First-principles data

orthorhombic lanthanum orthoborate, gap: HSE06, wavelength: 589, thickness: 500 by r2SCAN with independent particles and HSE06's gap -> independent-particle electronic dielectric constant 3.35
CsAuTe (space group Pmma), gap: HSE06, wavelength: 589, thickness: 500 by r2SCAN+rVV10 with independent particles and HSE06's gap -> independent-particle electronic dielectric constant 5.99
LuGaO$_3$ (space group P6$_3$/mmc), gap: HSE06, wavelength: 589, thickness: 500 by r2SCAN with independent particles and HSE06's gap -> independent-particle electronic dielectric constant 3.71
rubidium indium selenide (space group I4/mcm), gap: HSE06, wavelength: 589, thickness: 500 by r2SCAN+rVV10 with independent particles and HSE06's gap -> independent-particle electronic dielectric constant 5.37